When a neutral In-on-P antisite (In_P) (site 4 of 4) in InAl5P4Sb2 (P3m1, #156) (periodic cell with 48 atoms) is calculated with PBEsol, the mean density of states in a window of roughly ±0.4 eV centred on E_F is 0.158 states/eV per atom.